Within r2SCAN, Sc₃TlN in #221 is found to have a magnetic moment per atom of 0.0 μ_B/atom.
Nb₄CoGe in #124 was studied in r2SCAN, where its magnetic moment per atom equals 0.0 μ_B/atom.
LiCa₃Ga₃ in #12 was studied in PBEsol, where its magnetic moment per atom equals 0.0 μ_B/atom.
AgGaOS in #14 was studied in HSE06, where its magnetic moment per atom equals 0.0 μ_B/atom.
Within r2SCAN, Zr₃FeCo₈ in #160 is found to have a magnetic moment per atom of 1.1 μ_B/atom.
Within r2SCAN+rVV10, Tl₂BaTe₂ in #166 is found to have a magnetic moment per atom of 0.0 μ_B/atom.
Within r2SCAN, Hf₅BN₄ in #166 is found to have a magnetic moment per atom of 0.0 μ_B/atom.
Within r2SCAN, Sc₄PtGa₃ in #139 is found to have a magnetic moment per atom of 0.0 μ_B/atom.
Within r2SCAN+rVV10, V₇Ge in #229 is found to have a magnetic moment per atom of 0.0 μ_B/atom.
Within r2SCAN+rVV10, Sr₂InGe in #11 is found to have a magnetic moment per atom of 0.0 μ_B/atom.
Sr₃Sc(BO₃)₃ in #148 was studied in r2SCAN, where its magnetic moment per atom equals 0.0 μ_B/atom.
Within r2SCAN, Sr₂YTaO₆ in #225 is found to have a magnetic moment per atom of 0.0 μ_B/atom.
Sc2GeTe4 in R-3m was studied in HSE06, where its magnetic moment per atom equals 0.0 μ_B/atom.
Within r2SCAN, Ti2TaC in C2/m is found to have a magnetic moment per atom of 0.0 μ_B/atom.
CuAlBr₄ in #112 was studied in r2SCAN+rVV10, where its magnetic moment per atom equals 0.0 μ_B/atom.
Within r2SCAN, Mn₂FeTaO₆ in #146 is found to have a magnetic moment per atom of 0.0 μ_B/atom.
Within r2SCAN, Sr₃CaGe₈ in #155 is found to have a magnetic moment per atom of 0.0 μ_B/atom.
CaFe2O4-type BaDy₂O₄ was studied in r2SCAN (remark: 4f moments left out), where its magnetic moment per atom equals 0.0 μ_B/atom.
Within rev-vdW-DF2, Y₂TeSe₂ in #71 is found to have a magnetic moment per atom of 0.0 μ_B/atom.
tetragonal Na3PS4 in P-421c was studied in r2SCAN, where its magnetic moment per atom equals 0.0 μ_B/atom.
Bi₂Ge₂S₅ in #164 was studied in rev-vdW-DF2, where its magnetic moment per atom equals 0.0 μ_B/atom.
Cs₂Ag₂ZrSe₄ in #21 was studied in r2SCAN+rVV10, where its magnetic moment per atom equals 0.0 μ_B/atom.
Zn3MnS4 in I-42m was studied in r2SCAN+rVV10, where its magnetic moment per atom equals 0.0 μ_B/atom.
Rb₂SiP₂ in #72 was studied in r2SCAN+rVV10, where its magnetic moment per atom equals 0.0 μ_B/atom.
Ca3Au2Bi2 in Immm was studied in r2SCAN+rVV10, where its magnetic moment per atom equals 0.0 μ_B/atom.
Within r2SCAN+rVV10, CsRb(SH)2 in I4/m is found to have a magnetic moment per atom of 0.0 μ_B/atom.
Ag₃SbSe₄ in #31 was studied in r2SCAN+rVV10, where its magnetic moment per atom equals 0.0 μ_B/atom.
kesterite Ag₂FeSnS₄ was studied in r2SCAN, where its magnetic moment per atom equals 0.0 μ_B/atom.
CaTe₃O₈ in #84 was studied in r2SCAN, where its magnetic moment per atom equals 0.0 μ_B/atom.
Within PBEsol, rock-salt BaTe in Fm-3m is found to have a magnetic moment per atom of 0.0 μ_B/atom.
Within r2SCANh, CsTlO₂ in #194 is found to have a magnetic moment per atom of 0.0 μ_B/atom.
TcIr₃ in #194 was studied in r2SCAN, where its magnetic moment per atom equals 0.0 μ_B/atom.